First-principles data

| formula | symmetry | case | functional | remark | result |
|---|---|---|---|---|---|
| NbIr3 | Pm-3m | Al substituting for Nb, 1 in 8 | OFR2 | doubtful | substitution energy 0.68 eV |
| BaBi2O4 | R-3m, no. 166 | ultrathin sheet, 1 layer | HSE06+D3 | - | theoretical bandgap 3.84 eV |
| YSiTe3 | P-31m, no. 162 | - | HSE06+D3 | - | theoretical bandgap 1.52 eV |
| La6AgIn5 | Cmmm, no. 65 | - | PBEsol | - | formation enthalpy -0.47 eV/atom |
| Ba3NiO4 | R-3c | Nb substituting for Ni, 1 in 4 | HSE06 | - | theoretical energy of the lowest unoccupied state relative to the highest occupied state 0.949 eV; net spin magnetization integrated over the cell 5 Bohr magnetons; highest spin moment of any atom 1.536 Bohr magnetons |
| ZrRuNiIn | F-43m, no. 216 | Sc_Zr, 1 in 8 | r2SCAN+SOC | - | substitution energy -0.12 eV |
| ordered Sr4As0.5P2.5 | I-4, no. 82 | - | PET-MAD-S 1.6 (machine-learned potential) | - | elastic stiffness c44 17.63 GPa; νH 0.278 |
| Mg2NiBr6 | C2/m, no. 12 | ultrathin sheet, 1 layer | r2SCAN+rVV10 | - | average electron effective mass 2.49 m0 |
| Ca2SCl2 | R-3m, no. 166 | - | rVV10 | - | cell volume per atom 25.7 Å^3/atom |
| SrPdAl3 | I4mm, no. 107 | - | MACE-MPA-0 (machine-learned potential) | - | incompressibility 63 GPa |
| CdSn2Te3 | I4/mmm | (100) surface, 6.6 Å film | PBEsol | - | surface formation energy 0.48 J/m2 |
| InSnBi(11-20) surface | P3m1, no. 156 | 5.1 Å film | HSE06 | doubtful: it includes the strain energy of another functional's geometry | surface formation energy 0.29 J/m2 |